## Ag8In3(110) surface in C2/m, #12, slab thickness = 11.2 Å
r²SCAN+D3(BJ)-ATM results
work function φ: 4.03 eV

## Ru2Co2NiAl5, (11-20) film, about 8 Å thick (on the ordered crystal's own axes), with Ga for the outermost Al
HISS results
work function φ: 4.79 eV

## CaAs2(001) surface in Pnma, #62, slab thickness = 20.7 Å
DFT (r2SCAN) results
remark: doubtful
work function φ: 3.46 eV

## ordered Zr0.5Ti0.5Mn2, (10-10)-oriented film, ~12 Å thick, outermost Mn replaced by Fe
DFT-PBEsol results
remark: doubtful
work function φ: 3.79 eV

## Sc2InN3(001) surface in Pmmn, #59, slab thickness = 9.6 Å
BEEF-vdW results
work function φ: 4.74 eV

## Mg4Pd3Au in R-3m, (11-20) surface, 4.5 Å film
hybrid DFT (HSE06) results
work function φ: 3.81 eV

## Y3Pt2PdIn2Sn(010) surface in Amm2, #38, slab thickness = 6.6 Å
DFT (r2SCAN) results
work function φ: 3.43 eV

## BaMg2AuZn(100) surface in I4mm, #107, slab thickness = 6.7 Å
hybrid DFT (HSE06) results
work function φ: 3.10 eV

## Ti3MoN2 in C2/m, (100) surface, 8.5 Å film
rev-vdW-DF2 results
work function φ: 3.51 eV

## Pd2NiTe6(010) surface in C2/m, #12, slab thickness = 4.0 Å
DFT (r2SCAN) results
work function φ: 4.96 eV

## Co2Ge (dicobalt germanide) in Pnma, #62, (100) slab, slab thickness = 4.9 Å
DFT-PBEsol results
work function φ: 4.54 eV

## HfPd2Si2 in I4/mmm, (100) surface, 5.8 Å film
DFT (r2SCAN) results
work function φ: 4.59 eV

## alpha-rhombohedral elemental boron(10-11) surface, slab thickness = 12.0 Å
DFT-PBEsol results
work function φ: 4.72 eV
experimental value: B (phase not stated): work function 4.45 eV (relatively uncertain, thermionic emission)

## MnFeAs(10-10) surface in P-62m, #189, slab thickness = 10.7 Å
DFT (r2SCAN) results
work function φ: 4.28 eV

## MgY4In3, (100)-oriented film, parent-cubic {110} orientation, with a thickness of about 10 Å
DFT-PBEsol results
work function φ: 3.69 eV

## Sc5S2 in C2/c, (001) surface, 12.4 Å film
r²SCAN+D3(BJ) results
work function φ: 3.38 eV